We ran DFT (LDA) on Te_P in tetragonal CaIrNiP2 (No. 119) (substituted fraction x = 1/10) and found that its density of states within about 0.4 eV of the Fermi energy is 0.482 states/eV per atom.

We ran DFT (PBEsol) on Co3PdZr2Si4 (C222) and found that its density of states within about 0.4 eV of the Fermi energy is 0.602 states/eV per atom, its modulus of rigidity (Hill average) is 102.6 GPa, its E_Hill is 261.5 GPa, its highest Gamma-point phonon wavenumber of the calculated cell is 516.3 1/cm, its energy relative to the composition-weighted average of Co2ZrSi2 and Pd2ZrSi2 in their I4/mmm forms is 26.98 meV per atom and its Poisson's ratio νH in the Hill approximation is 0.275.

When Bi_Sn in a sheet of HfMoSn2Se8 (substituted fraction x = 1/6) is calculated with MS1 (remark: doubtful: a reported test of magnetic order or of stability may not show what is said of it), the density of states within about 0.4 eV of the Fermi energy is 0.240 states/eV per atom.

We ran HSE06+D3(BJ) on In substituting for Hf in HfTiTe4 (P2/m) (1 in 4) and found that its density of states within about 0.4 eV of the Fermi energy is 0.217 states/eV per atom.

When tetragonal CaPdIn5 (No. 123) is calculated with vdW-DF2, the density of states within about 0.4 eV of the Fermi energy is 0.379 states/eV per atom.

We ran r2SCAN+D3(BJ) on tetragonal Pd5SnSe2 (No. 139) and found that its density of states within about 0.4 eV of the Fermi energy is 0.434 states/eV per atom.

We ran hybrid DFT (HSE06) on Ga_In (4-fold site) in rhombohedral CaMnIn4S8 (No. 160) (substituted fraction x = 1/8) (remark: not the ground state) and found that its density of states within about 0.4 eV of the Fermi energy is 0.026 states/eV per atom, its spin polarization P close to the Fermi level is 97.95 %, its total spin magnetic moment of the cell is 10 μB and its maximum atom-resolved spin moment is 4.551 μB.

When tetragonal Cs2Cd2AsBi (No. 99) is calculated with DFT (r2SCAN), the density of states within about 0.4 eV of the Fermi energy is 0.097 states/eV per atom.

When Zn_Si in cubic U4Re7Si6 (No. 229) (substituted fraction x = 1/12) is calculated with DFT (PBEsol), the density of states within about 0.4 eV of the Fermi energy is 0.924 states/eV per atom.

We ran vdW-DF-C09 on hexagonal La6InPb2 (No. 189) and found that its density of states within about 0.4 eV of the Fermi energy is 1.384 states/eV per atom.

When YRuCo2Ga4 (R-3m) is calculated with DFT (PBEsol), the density of states within about 0.4 eV of the Fermi energy is 0.606 states/eV per atom.

We ran DFT (PBEsol) on hexagonal Nb5Pt3O (No. 193) and found that its density of states within about 0.4 eV of the Fermi energy is 0.732 states/eV per atom.